Calculations on the (112̄0) facet of nickeline (NiAs) (space group P6₃/mmc) (spin polarization neglected) with DFT (PBEsol) (remark: perhaps lowered by a distortion) yield an E_surf of 0.95 J/m².